{"compound": "Y substituting for Hf paired with an O vacancy at the 180° domain wall on (010) in polar orthorhombic (Pca2₁) HfO₂", "system": "Pbca-type wall reversing the tetragonal pattern but keeping polar-layer registry, q = +1 complex involving a 3-coordinate O site, at (0, 0, 0) and (-0.25, -0.25, 0.25) in the paraelectric parent cell, one per 53 Å² of wall", "method": "r²SCAN+rVV10", "remark": "the defect changes its form as the wall passes", "shortest yttrium bond in the energetically preferred domain [Å]": 2.17, "Bader charge of Y in its preferred domain [e]": 2.22}